Computed values

GGA-PBEsol predicts that W4Si3Ge (C2/m) (on the lattice of Ti4Si3Ge) has a calculated band gap of 0.00 eV.
GGA-PBEsol predicts that AgNbRu (P6$_{3}$/mmc) has a volume of 15.8 Å³/atom.
LDA predicts that Mo$_{2}$Te$_{6}$Ti (R$\bar{3}$) (on the lattice of Hf2TiTe6) has a density of states within about 0.2 eV of the Fermi level of 0.910 states/eV per atom and a largest spin moment on one atom of 0.006 μB.
LDA predicts that stannite-type CuGaSe$_{4}$Zn$_{2}$ (remark: doubtful: it includes the strain energy of another functional's geometry) has a formation energy of -0.55 eV/atom.